Relaxed structures from a DFT study of an O vacancy near the interface of amorphous Al2O3 on monolayer MoS2

They can include metastable forms and reference structures, such as a clean host or a free molecule. Learned potentials proposed many of the starting structures, and made any amorphous part.

A reaction's end (Al60H10Mo16O93S32), relaxed in r2SCAN+rVV10:
211
Lattice="12.6898 0 0 0 10.9897 0 0 0 19.6064" pbc="T T T"
S 3.684 1.626 1.535
S 6.851 1.625 1.536
S 10.022 1.624 1.538
S 5.266 4.368 1.536
S 8.436 4.37 1.531
S 11.619 4.37 1.528
S 0.512 7.118 1.512
S 3.691 7.109 1.527
S 6.85 7.115 1.539
S 10.013 7.126 1.527
S 2.11 9.86 1.538
S 5.271 9.863 1.537
S 8.434 9.864 1.534
S 11.581 9.863 1.546
S 0.485 1.636 1.608
S 2.089 4.366 1.557
Mo 2.102 0.71 3.095
Mo 5.266 0.707 3.095
Mo 8.434 0.705 3.092
Mo 11.598 0.698 3.107
Mo 0.504 3.475 3.127
Mo 3.683 3.453 3.102
Mo 6.853 3.456 3.097
Mo 10.028 3.466 3.09
Mo 2.097 6.207 3.083
Mo 5.267 6.194 3.097
Mo 8.439 6.199 3.089
Mo 11.612 6.21 3.07
Mo 0.495 8.945 3.075
Mo 3.694 8.935 3.09
Mo 6.856 8.95 3.096
Mo 10.016 8.95 3.102
S 10.021 1.634 4.642
S 11.602 4.409 4.639
S 0.504 7.119 4.636
S 10.029 7.115 4.643
S 2.088 9.841 4.61
S 0.505 1.623 4.666
S 3.683 1.617 4.651
S 6.852 1.623 4.656
S 2.103 4.392 4.661
S 5.269 4.365 4.66
S 8.443 4.371 4.656
S 3.68 7.11 4.654
S 6.855 7.115 4.652
S 5.268 9.863 4.653
S 8.435 9.867 4.661
S 11.612 9.854 4.656
H 1.939 10.736 6.564
H 8.25 7.129 6.794
H 8.782 1.533 6.965
O 11.25 3.392 7.254
H 3.194 2.366 7.352
O 2.226 2.688 7.38
O 2.196 10.984 7.465
O 11.52 6.46 7.732
O 8.463 7.016 7.731
O 10.669 9.087 7.669
O 12.307 0.606 7.798
O 9.303 1.422 7.762
O 4.721 2.181 7.78
O 0.894 5.205 7.886
O 0.888 8.75 7.919
Al 11.047 1.884 8.013
O 6.67 4.669 7.978
O 3.886 4.958 8
H 3.476 8.174 7.968
Al 11.873 4.721 8.125
Al 10.187 7.539 8.218
Al 12.105 9.824 8.231
Al 1.246 1.401 8.254
Al 2.263 4.218 8.33
Al 0.567 6.981 8.32
Al 5.266 3.752 8.374
Al 2.581 9.506 8.447
O 4.634 10.102 8.421
Al 7.09 6.18 8.633
O 5.61 7.246 8.582
Al 5.21 0.775 8.704
Al 3.888 6.589 8.732
H 2.229 6.774 8.741
O 6.857 1.207 9.16
O 0.414 2.736 9.254
Al 5.522 8.854 9.343
Al 8.614 1.46 9.451
O 2.284 1.164 9.688
O 10.626 1.918 9.762
O 11.495 4.696 9.872
O 10.044 7.197 9.915
O 2.659 3.929 10.037
O 0.091 7.275 10.014
O 12.066 9.95 10.021
O 5.279 3.543 10.182
O 2.173 9.672 10.202
O 9.305 10.977 10.187
O 7.547 6.253 10.344
O 6.871 9.407 10.284
O 4.845 0.709 10.506
O 3.793 6.285 10.517
Al 1.693 2.588 10.59
O 8.031 2.626 10.688
Al 11.774 3.04 10.667
Al 11.439 6.278 10.734
Al 11.052 0.243 10.79
Al 3.138 0.232 10.934
Al 6.21 2.049 10.851
O 4.613 8.694 10.857
Al 0.546 8.806 10.89
Al 4.01 4.574 11.09
Al 8.205 10.1 11.177
Al 8.906 7.155 11.348
O 12.43 1.215 11.395
Al 3.429 7.647 11.629
O 0.552 3.341 11.799
Al 6.804 5.667 11.816
Al 5.62 10.009 11.764
O 9.168 8.826 11.893
O 7.047 0.204 12.056
O 2.555 1.739 12.092
Al 8.83 3.171 12.121
O 10.576 3.445 12.073
O 10.166 6.144 12.086
O 1.737 7.932 12.084
O 5.286 5.037 12.34
O 12.516 5.731 12.26
O 12.051 8.484 12.349
O 3.893 10.437 12.411
O 10.537 10.845 12.526
O 5.849 2.344 12.623
O 2.866 4.44 12.599
O 7.676 4.363 12.708
Al 0.673 1.654 12.847
O 7.716 6.837 12.784
Al 0.992 4.497 13.085
Al 10.929 4.903 13.095
Al 0.428 7.2 13.121
Al 10.554 9.151 13.094
O 6.18 9.06 13.196
O 8.773 1.855 13.261
O 3.986 7.204 13.31
Al 7.045 1.285 13.639
Al 3.175 2.757 13.595
O 1.349 0.095 13.688
Al 10.285 1.105 13.713
Al 6.054 3.861 13.709
Al 3.091 10.871 13.853
Al 3.386 5.647 13.992
O 11.974 1.593 14.099
O 1.452 2.913 14.118
Al 8.094 5.745 14.126
O 1.55 5.934 14.123
Al 4.893 8.443 14.183
O 12.171 4.387 14.322
O 9.617 4.793 14.324
O 4.297 3.928 14.483
O 9.44 8.673 14.513
O 3.691 1.337 14.645
O 12.072 7.188 14.668
O 6.816 2.651 14.847
O 6.531 5.288 14.836
Al 7.472 9.179 14.78
O 6.922 10.939 14.83
O 3.622 9.544 14.911
O 11.684 9.79 14.877
Al 0.218 0.03 15.039
O 9.769 0.476 15.236
Al 12.579 2.878 15.394
O 6.007 8.284 15.517
Al 0.03 5.688 15.674
O 8.457 6.584 15.743
O 3.636 5.926 15.799
Al 10.108 7.179 15.784
Al 12.527 8.429 15.968
Al 10.011 9.847 16.049
Al 9.89 4.386 16.059
O 0.505 1.332 16.236
Al 4.402 4.383 16.25
O 1.128 9.691 16.162
O 10.794 2.864 16.258
Al 4.064 1.481 16.396
O 10.99 5.718 16.413
O 0.665 4.165 16.486
Al 2.859 9.571 16.496
O 8.23 9.663 16.458
Al 6.995 2.791 16.61
Al 7.076 5.545 16.618
O 0.955 7.056 16.612
Al 7.048 0.06 16.668
Al 9.835 1.444 16.7
O 3.338 3.054 16.812
O 8.316 4.162 16.806
O 10.899 8.405 16.779
O 5.711 1.353 16.901
O 5.881 4.131 17.072
Al 2.628 6.662 17.1
O 3.002 0.237 17.195
O 8.142 1.479 17.161
Al 5.556 8.121 17.209
O 3.621 8.192 17.319
O 10.562 0.045 17.501
Al 1.96 3.861 17.62
Al 1.349 0.814 17.664
O 6.311 6.695 17.698
O 5.932 9.83 17.714
H 11.33 10.904 18.086
O 2.623 5.332 18.193
H 5.39 10.281 18.37
O 1.506 2.39 18.545
O 0.37 10.851 18.714
H 0.536 9.936 18.939
H 1.029 2.378 19.397

A reaction's end (Al60H10Mo16O93S32), relaxed in r2SCAN+rVV10:
211
Lattice="12.6898 0 0 0 10.9897 0 0 0 19.6064" pbc="T T T"
S 5.099 4.519 1.442
S 8.276 4.527 1.444
S 0.348 7.284 1.43
S 3.525 7.276 1.434
S 6.696 7.283 1.44
S 9.853 7.289 1.439
S 0.317 1.794 1.549
S 3.523 1.785 1.468
S 6.69 1.783 1.452
S 9.863 1.782 1.466
S 1.915 4.52 1.488
S 11.457 4.521 1.454
S 1.955 10.028 1.478
S 5.112 10.031 1.455
S 8.277 10.027 1.454
S 11.419 10.031 1.475
Mo 1.941 0.874 3.033
Mo 5.109 0.87 3.018
Mo 8.27 0.867 3.014
Mo 11.432 0.858 3.046
Mo 3.521 3.617 3.024
Mo 6.69 3.616 3.008
Mo 9.862 3.625 3.014
Mo 1.935 6.37 3
Mo 5.115 6.354 2.989
Mo 8.276 6.36 2.997
Mo 11.443 6.366 2.984
Mo 0.333 9.112 3
Mo 3.538 9.102 3.007
Mo 6.696 9.11 3.011
Mo 9.854 9.11 3.023
Mo 0.335 3.634 3.064
S 0.326 7.281 4.538
S 3.549 7.274 4.537
S 1.931 10.004 4.546
S 0.343 1.783 4.607
S 3.531 1.783 4.579
S 6.69 1.789 4.576
S 9.847 1.797 4.573
S 5.113 4.535 4.57
S 8.273 4.536 4.567
S 1.942 4.555 4.591
S 11.428 4.57 4.573
S 6.693 7.271 4.56
S 9.862 7.27 4.558
S 5.111 10.024 4.573
S 8.27 10.026 4.58
S 11.445 10.01 4.587
H 1.798 6.575 6.361
H 2.065 10.582 6.659
H 2.283 6.986 6.771
H 8.371 6.972 6.784
H 8.927 1.548 6.96
O 11.435 3.369 7.27
H 3.269 2.309 7.377
O 2.29 2.618 7.417
O 2.298 10.818 7.57
O 11.59 6.372 7.747
O 8.552 6.9 7.732
O 10.734 9.008 7.698
O 12.389 0.555 7.824
O 9.417 1.436 7.778
O 4.766 2.111 7.814
O 6.726 4.588 7.971
O 0.893 8.701 7.954
Al 11.174 1.876 8.054
O 3.927 4.923 8.078
Al 12.027 4.655 8.223
O 1.061 5.272 8.166
Al 10.245 7.458 8.236
Al 1.35 1.29 8.283
Al 0.52 6.996 8.331
Al 12.144 9.79 8.271
Al 5.316 3.694 8.4
Al 2.348 4.117 8.427
O 4.71 9.963 8.448
Al 2.672 9.244 8.537
Al 7.17 6.083 8.643
O 5.721 7.17 8.621
Al 5.261 0.674 8.708
Al 3.967 6.617 8.745
O 6.917 1.125 9.154
O 0.493 2.701 9.269
Al 8.668 1.402 9.444
Al 5.604 8.759 9.403
O 2.323 1.083 9.744
O 10.714 1.875 9.796
O 11.561 4.648 9.935
O 10.132 7.141 9.94
O 2.754 3.792 10.106
O 0.19 7.233 10.052
O 12.12 9.904 10.059
O 5.362 3.502 10.204
O 9.373 10.933 10.197
O 6.952 9.333 10.331
O 2.232 9.602 10.287
O 7.644 6.164 10.351
O 4.897 0.655 10.503
O 3.736 6.213 10.519
Al 1.735 2.493 10.644
O 8.087 2.555 10.694
Al 11.836 2.993 10.721
Al 11.118 0.206 10.817
Al 11.521 6.239 10.788
Al 6.256 1.988 10.856
O 4.717 8.595 10.935
Al 0.61 8.773 10.947
Al 3.207 0.156 10.963
Al 4.066 4.52 11.117
Al 8.283 10.054 11.2
O 12.513 1.166 11.422
Al 8.976 7.099 11.367
Al 3.459 7.59 11.646
O 0.61 3.291 11.84
Al 6.876 5.597 11.82
Al 5.708 9.914 11.82
O 9.24 8.772 11.912
O 7.11 0.133 12.091
O 2.611 1.669 12.145
Al 8.879 3.103 12.132
O 10.626 3.385 12.11
O 10.233 6.095 12.119
O 1.783 7.889 12.153
O 5.346 4.997 12.345
O 12.581 5.682 12.298
O 12.097 8.424 12.379
O 3.987 10.386 12.444
O 10.595 10.8 12.546
O 5.908 2.287 12.636
O 2.92 4.391 12.639
O 7.733 4.299 12.725
O 7.778 6.774 12.787
Al 0.738 1.594 12.892
Al 1.05 4.445 13.124
Al 10.979 4.846 13.128
Al 10.607 9.103 13.124
Al 0.48 7.15 13.169
O 8.822 1.797 13.28
O 4.034 7.146 13.334
O 6.26 8.984 13.256
Al 3.231 2.705 13.63
O 1.408 0.031 13.723
Al 10.338 1.056 13.738
Al 7.094 1.229 13.664
Al 6.111 3.808 13.726
Al 3.156 10.819 13.874
Al 3.434 5.598 14.022
O 12.028 1.538 14.124
Al 8.148 5.698 14.144
O 1.508 2.861 14.157
O 1.598 5.878 14.171
Al 4.944 8.374 14.219
O 12.221 4.333 14.353
O 9.667 4.744 14.352
O 4.358 3.877 14.507
O 9.491 8.625 14.541
O 3.748 1.282 14.676
O 12.12 7.137 14.706
Al 7.513 9.127 14.814
O 6.866 2.599 14.868
O 6.588 5.238 14.852
O 3.675 9.488 14.937
O 11.736 9.736 14.904
O 6.965 10.889 14.863
Al 0.273 10.96 15.069
O 9.817 0.423 15.257
Al 12.629 2.825 15.422
O 6.05 8.228 15.561
Al 0.082 5.636 15.707
O 3.694 5.879 15.824
O 8.507 6.538 15.763
Al 10.16 7.129 15.809
Al 12.577 8.377 16.006
Al 9.941 4.335 16.086
Al 10.055 9.796 16.079
O 1.179 9.636 16.195
O 0.554 1.28 16.256
O 10.843 2.811 16.282
Al 4.455 4.333 16.276
Al 4.117 1.426 16.426
O 11.039 5.667 16.444
O 0.711 4.113 16.518
Al 2.913 9.518 16.522
O 8.275 9.612 16.488
Al 7.045 2.741 16.632
Al 7.129 5.497 16.638
O 1.006 7.004 16.649
Al 7.094 0.009 16.7
Al 9.881 1.392 16.723
O 3.392 3.001 16.833
O 8.367 4.112 16.83
O 10.947 8.355 16.81
O 5.761 1.304 16.934
O 5.934 4.082 17.094
Al 2.683 6.612 17.125
O 3.051 0.184 17.224
O 8.19 1.43 17.185
Al 5.607 8.067 17.25
O 3.672 8.141 17.35
O 10.595 10.983 17.532
Al 2.016 3.808 17.639
Al 1.398 0.764 17.681
O 6.367 6.639 17.731
O 5.982 9.778 17.751
H 11.39 10.866 18.087
O 2.693 5.274 18.209
H 5.446 10.225 18.416
O 1.559 2.338 18.561
O 0.361 10.822 18.697
H 0.525 9.912 18.946
H 0.994 2.351 19.359

A reaction's end (Al60H10Mo16O93S32), relaxed in r2SCAN+rVV10:
211
Lattice="12.6898 0 0 0 10.9897 0 0 0 19.6064" pbc="T T T"
S 3.714 1.659 1.543
S 6.882 1.658 1.544
S 10.054 1.656 1.545
S 5.296 4.399 1.544
S 8.468 4.402 1.539
S 11.652 4.402 1.538
S 0.545 7.149 1.523
S 3.722 7.141 1.535
S 6.882 7.148 1.546
S 10.046 7.158 1.536
S 2.14 9.893 1.546
S 5.302 9.897 1.544
S 8.467 9.897 1.542
S 0.516 1.668 1.619
S 2.12 4.397 1.569
S 11.612 9.894 1.556
Mo 2.133 0.742 3.104
Mo 5.298 0.74 3.103
Mo 8.466 0.738 3.099
Mo 11.629 0.73 3.116
Mo 0.535 3.507 3.138
Mo 3.714 3.486 3.112
Mo 6.885 3.489 3.105
Mo 10.06 3.498 3.099
Mo 2.13 6.24 3.096
Mo 5.299 6.226 3.104
Mo 8.471 6.231 3.097
Mo 11.644 6.242 3.08
Mo 0.527 8.977 3.084
Mo 3.725 8.969 3.097
Mo 6.888 8.983 3.103
Mo 10.047 8.982 3.111
S 10.053 1.666 4.649
S 11.633 4.441 4.65
S 0.536 7.152 4.648
S 2.12 9.875 4.619
S 3.714 1.648 4.659
S 0.535 1.653 4.675
S 6.883 1.657 4.664
S 2.135 4.424 4.674
S 5.301 4.398 4.668
S 8.474 4.403 4.664
S 3.715 7.145 4.662
S 6.886 7.148 4.658
S 10.06 7.147 4.652
S 5.3 9.897 4.66
S 8.466 9.9 4.669
S 11.643 9.887 4.664
H 1.912 10.672 6.614
H 8.289 7.142 6.774
H 8.793 1.574 6.952
H 3.188 2.34 7.33
O 11.287 3.407 7.267
O 2.221 2.668 7.366
O 2.193 0.001 7.485
O 10.715 9.065 7.637
O 11.593 6.455 7.703
O 8.498 7.005 7.71
O 12.3 0.606 7.803
O 9.307 1.455 7.753
O 4.727 2.166 7.757
H 2.424 6.851 7.811
O 6.695 4.656 7.942
Al 11.056 1.9 8.021
O 3.918 4.893 8.025
O 0.947 5.192 8.038
O 0.944 8.802 7.982
Al 11.921 4.717 8.164
Al 10.236 7.515 8.186
Al 12.117 9.829 8.243
Al 1.237 1.398 8.253
Al 2.306 4.16 8.349
Al 0.639 6.998 8.256
Al 5.302 3.726 8.36
O 4.545 10.1 8.446
O 5.59 7.225 8.541
Al 7.095 6.178 8.586
Al 2.586 9.603 8.598
Al 5.191 0.767 8.7
Al 3.87 6.563 8.664
H 3.453 8.212 8.863
O 6.848 1.19 9.138
O 0.395 2.72 9.258
Al 8.6 1.454 9.433
Al 5.394 8.803 9.376
O 2.282 1.162 9.683
O 10.617 1.911 9.769
O 11.496 4.696 9.891
O 10.106 7.189 9.888
O 0.205 7.261 9.987
O 12.041 9.933 10.028
O 2.67 3.864 10.052
O 5.301 3.555 10.166
O 9.287 10.966 10.161
O 7.565 6.243 10.297
O 6.795 9.4 10.252
O 2.131 9.761 10.342
O 3.632 6.265 10.447
O 4.82 0.76 10.483
Al 1.661 2.562 10.597
O 8.018 2.607 10.678
Al 11.758 3.035 10.675
Al 11.5 6.291 10.728
Al 11.036 0.238 10.783
Al 6.19 2.047 10.837
Al 0.548 8.819 10.912
Al 3.142 0.285 10.986
O 4.618 8.643 10.966
Al 3.993 4.57 11.067
Al 8.16 10.081 11.113
Al 8.927 7.127 11.298
O 12.425 1.2 11.398
Al 3.386 7.601 11.638
O 0.534 3.33 11.806
Al 6.817 5.647 11.77
O 9.138 8.81 11.824
Al 5.628 9.954 11.812
O 7.034 0.167 12.056
O 2.538 1.739 12.103
Al 8.818 3.148 12.113
O 10.56 3.435 12.07
O 10.191 6.15 12.066
O 1.717 7.935 12.13
O 5.279 5.059 12.285
O 12.532 5.728 12.258
O 12.016 8.45 12.326
O 3.951 10.493 12.44
O 10.526 10.823 12.515
O 5.842 2.339 12.613
O 2.854 4.443 12.601
O 7.664 4.346 12.687
O 7.732 6.813 12.734
Al 0.662 1.638 12.856
Al 10.497 9.117 13.027
Al 0.983 4.486 13.088
Al 10.921 4.896 13.08
Al 0.409 7.196 13.139
O 8.765 1.832 13.25
O 6.2 9.013 13.235
O 3.966 7.175 13.323
Al 7.033 1.273 13.631
Al 3.166 2.755 13.602
O 1.358 0.085 13.701
Al 10.28 1.081 13.707
Al 6.051 3.861 13.69
Al 3.103 10.862 13.874
Al 3.356 5.635 14.011
O 11.968 1.577 14.1
O 1.444 2.907 14.121
Al 8.088 5.749 14.102
O 1.527 5.916 14.15
Al 4.887 8.402 14.203
O 12.157 4.377 14.314
O 9.606 4.792 14.305
O 4.294 3.935 14.472
O 9.438 8.672 14.48
O 3.684 1.34 14.659
O 12.06 7.19 14.675
O 6.808 2.649 14.833
O 6.525 5.293 14.812
Al 7.456 9.171 14.784
O 6.903 10.934 14.83
O 3.622 9.524 14.92
O 11.691 9.795 14.921
Al 0.228 0.024 15.055
O 9.758 0.469 15.232
Al 12.571 2.872 15.393
O 5.995 8.271 15.543
Al 0.03 5.684 15.67
O 8.451 6.592 15.716
O 3.623 5.918 15.814
Al 10.111 7.17 15.764
Al 9.887 4.378 16.038
Al 12.521 8.432 15.985
Al 10.017 9.84 16.035
O 0.508 1.333 16.241
O 10.789 2.856 16.248
Al 4.404 4.38 16.244
O 1.136 9.686 16.188
Al 4.063 1.481 16.407
O 10.984 5.707 16.399
O 8.23 9.657 16.444
O 0.658 4.159 16.483
Al 2.867 9.564 16.512
Al 6.995 2.79 16.597
Al 7.079 5.548 16.601
O 0.946 7.054 16.62
Al 7.047 0.056 16.666
Al 9.832 1.436 16.695
O 3.339 3.059 16.812
O 8.314 4.162 16.785
O 10.881 8.39 16.78
O 5.712 1.353 16.903
O 5.885 4.132 17.058
Al 2.616 6.659 17.117
O 3.008 0.234 17.203
O 8.139 1.478 17.153
Al 5.558 8.112 17.233
O 3.621 8.183 17.339
O 10.557 0.041 17.5
Al 1.953 3.859 17.619
Al 1.351 0.808 17.668
O 6.323 6.685 17.705
O 5.938 9.826 17.725
H 11.324 10.906 18.086
O 2.599 5.33 18.211
H 5.408 10.28 18.39
O 1.512 2.387 18.546
O 0.37 10.857 18.727
H 0.526 9.937 18.939
H 1.043 2.375 19.402

A reaction's end (Al60H10Mo16O93S32), relaxed in r2SCAN+rVV10:
211
Lattice="12.6898 0 0 0 10.9897 0 0 0 19.6064" pbc="T T T"
S 5.108 4.383 1.45
S 8.284 4.391 1.45
S 0.354 7.142 1.441
S 3.531 7.132 1.446
S 3.529 1.646 1.462
S 6.699 1.645 1.45
S 9.872 1.644 1.466
S 0.326 1.658 1.542
S 1.925 4.383 1.488
S 11.465 4.39 1.46
S 6.7 7.136 1.452
S 9.864 7.146 1.452
S 1.959 9.881 1.477
S 5.114 9.883 1.457
S 8.287 9.885 1.453
S 11.433 9.887 1.475
Mo 1.948 0.734 3.026
Mo 5.115 0.731 3.011
Mo 8.279 0.726 3.012
Mo 11.444 0.719 3.042
Mo 3.528 3.474 3.026
Mo 6.699 3.476 3.012
Mo 9.871 3.487 3.016
Mo 1.939 6.225 3.005
Mo 5.117 6.212 3.005
Mo 8.284 6.22 3.008
Mo 11.457 6.229 3.002
Mo 0.342 8.967 3.008
Mo 3.539 8.956 3.017
Mo 6.706 8.967 3.01
Mo 9.864 8.972 3.026
Mo 0.344 3.494 3.063
S 1.933 9.874 4.546
S 0.353 1.643 4.603
S 3.537 1.64 4.577
S 6.698 1.646 4.573
S 9.858 1.655 4.571
S 1.949 4.411 4.593
S 5.118 4.388 4.576
S 8.282 4.393 4.574
S 11.439 4.428 4.574
S 0.353 7.139 4.566
S 3.531 7.114 4.556
S 6.699 7.134 4.57
S 9.871 7.135 4.568
S 5.125 9.889 4.563
S 8.278 9.887 4.58
S 11.456 9.874 4.588
H 3.684 9.195 6.423
H 3.45 8.527 6.699
H 2.002 10.63 6.672
H 8.363 7.013 6.787
H 8.91 1.574 6.96
O 11.432 3.417 7.271
H 3.267 2.349 7.372
O 2.29 2.663 7.407
O 2.271 10.878 7.569
O 8.541 6.951 7.736
O 10.722 9.059 7.697
O 12.378 0.608 7.825
O 9.404 1.491 7.779
O 4.766 2.149 7.818
O 11.588 6.428 7.75
O 0.892 8.746 7.913
Al 11.16 1.925 8.049
O 6.727 4.63 7.982
O 3.935 4.96 8.076
O 1.085 5.345 8.066
Al 12.037 4.715 8.2
Al 10.239 7.507 8.236
Al 1.342 1.347 8.284
Al 0.532 7.052 8.322
Al 12.139 9.838 8.259
Al 5.316 3.733 8.404
Al 2.348 4.171 8.403
Al 2.664 9.291 8.524
O 4.686 10.01 8.483
Al 7.155 6.135 8.644
O 5.698 7.217 8.617
Al 5.253 0.718 8.724
Al 3.936 6.649 8.755
O 6.911 1.165 9.162
O 0.498 2.762 9.26
Al 8.662 1.45 9.447
Al 5.59 8.796 9.417
O 2.33 1.143 9.739
O 10.711 1.927 9.791
O 11.587 4.706 9.92
O 10.13 7.19 9.939
O 0.197 7.282 10.043
O 12.118 9.947 10.049
O 2.74 3.862 10.095
O 5.352 3.536 10.208
O 9.37 10.982 10.197
O 6.943 9.38 10.33
O 2.22 9.658 10.275
O 7.632 6.22 10.352
O 4.896 0.699 10.518
O 3.744 6.252 10.533
Al 1.739 2.551 10.638
O 8.082 2.604 10.695
Al 11.838 3.047 10.71
Al 11.118 0.253 10.81
Al 11.524 6.291 10.781
Al 6.255 2.03 10.865
O 4.711 8.638 10.949
Al 0.613 8.822 10.942
Al 3.198 0.203 10.962
Al 4.063 4.56 11.119
Al 8.277 10.101 11.196
O 12.513 1.212 11.411
Al 8.973 7.147 11.365
Al 3.46 7.626 11.655
O 0.608 3.337 11.836
Al 6.872 5.646 11.822
Al 5.699 9.97 11.822
O 9.236 8.82 11.909
O 7.109 0.182 12.09
O 2.608 1.72 12.141
Al 8.88 3.153 12.13
O 10.625 3.441 12.096
O 10.235 6.144 12.114
O 1.784 7.938 12.151
O 5.345 5.037 12.349
O 12.582 5.73 12.294
O 12.096 8.468 12.372
O 3.976 10.432 12.445
O 10.598 10.845 12.541
O 5.907 2.332 12.643
O 2.92 4.432 12.641
O 7.733 4.347 12.725
O 7.778 6.822 12.788
Al 0.736 1.641 12.884
Al 1.048 4.49 13.122
Al 10.979 4.896 13.123
Al 10.606 9.148 13.118
Al 0.48 7.197 13.165
O 8.825 1.845 13.278
O 4.033 7.186 13.343
O 6.255 9.035 13.256
Al 3.228 2.748 13.631
O 1.405 0.077 13.717
Al 10.337 1.098 13.735
Al 7.097 1.277 13.665
Al 6.11 3.853 13.728
Al 3.151 10.863 13.877
Al 3.432 5.638 14.03
O 12.026 1.584 14.118
Al 8.147 5.743 14.144
O 1.504 2.905 14.155
O 1.597 5.922 14.17
Al 4.942 8.419 14.219
O 12.219 4.378 14.349
O 9.668 4.791 14.349
O 4.356 3.919 14.512
O 9.49 8.67 14.537
O 3.742 1.326 14.68
O 12.12 7.182 14.702
Al 7.511 9.173 14.812
O 6.871 2.646 14.869
O 6.587 5.283 14.852
O 3.673 9.532 14.939
O 11.734 9.78 14.899
O 6.966 10.936 14.862
Al 0.27 0.016 15.063
O 9.816 0.467 15.255
Al 12.628 2.869 15.418
O 6.049 8.273 15.56
Al 0.082 5.68 15.704
O 3.687 5.915 15.834
O 8.506 6.583 15.763
Al 10.159 7.173 15.806
Al 12.575 8.421 16.001
Al 9.94 4.38 16.082
Al 10.054 9.839 16.074
O 1.177 9.68 16.191
O 0.549 1.321 16.254
O 10.842 2.855 16.278
Al 4.452 4.371 16.28
Al 4.112 1.468 16.43
O 11.039 5.711 16.44
O 0.709 4.155 16.516
Al 2.91 9.559 16.523
O 8.274 9.656 16.485
Al 7.046 2.786 16.633
Al 7.128 5.541 16.637
O 1.003 7.048 16.648
Al 7.093 0.054 16.699
Al 9.881 1.435 16.721
O 3.388 3.043 16.843
O 8.367 4.157 16.829
O 10.946 8.399 16.806
O 5.759 1.349 16.933
O 5.934 4.126 17.095
Al 2.676 6.652 17.133
O 3.048 0.225 17.225
O 8.19 1.473 17.185
Al 5.604 8.111 17.249
O 3.669 8.182 17.352
O 10.597 0.036 17.527
Al 2.006 3.848 17.646
Al 1.391 0.797 17.679
O 6.365 6.684 17.73
O 5.98 9.823 17.748
H 11.384 10.901 18.09
O 2.673 5.318 18.221
H 5.443 10.269 18.413
O 1.543 2.373 18.561
O 0.371 10.842 18.701
H 0.537 9.927 18.931
H 0.991 2.378 19.366
